Compound	Symmetry	Functional	Result
monoclinic InLu3N4	P2/c	the study of doping limits (r²SCAN, against HSE06's band edges)	p-type pinning level E_pin − E_VBM 0.19 eV; n-type Fermi-level pinning position below the conduction band edge 0.00 eV; larger of the n-type and p-type doping limits 0.19 eV
orthorhombic As3B4Sb	Pmn2_1	the study of doping limits (r²SCAN, against HSE06's band edges)	p-type pinning level E_pin − E_VBM -0.95 eV; n-type Fermi-level pinning position below the conduction band edge 0.18 eV
orthorhombic AsB4P3	Pmn2_1	the study of doping limits (r²SCAN, against HSE06's band edges)	p-type pinning level E_pin − E_VBM -1.21 eV; n-type Fermi-level pinning position below the conduction band edge -0.32 eV
cubic HgIr2S4	Fd-3m	the study of doping limits (r²SCAN+rVV10, against HSE06's band edges)	p-type pinning level E_pin − E_VBM -0.37 eV; n-type Fermi-level pinning position below the conduction band edge 0.38 eV
ZrSe2	Fd-3m	the study of doping limits (r²SCAN, against HSE06's band edges)	p-type pinning level E_pin − E_VBM 0.28 eV; n-type Fermi-level pinning position below the conduction band edge -1.23 eV
trigonal MgO6Zn5	P31m	the study of doping limits (r²SCAN, against HSE06's band edges)	p-type pinning level E_pin − E_VBM 0.18 eV; n-type Fermi-level pinning position below the conduction band edge -1.51 eV
mullite-type Al4Bi2O9	-	the study of doping limits (r²SCAN, against HSE06's band edges)	p-type pinning level E_pin − E_VBM 0.60 eV; n-type Fermi-level pinning position below the conduction band edge 0.77 eV
monoclinic CaGeNaSe2Te	C2/m	the study of doping limits (r²SCAN+rVV10, against HSE06's band edges)	p-type pinning level E_pin − E_VBM 1.03 eV; n-type Fermi-level pinning position below the conduction band edge 1.40 eV; doping limit (lesser of n-type and p-type) 1.03 eV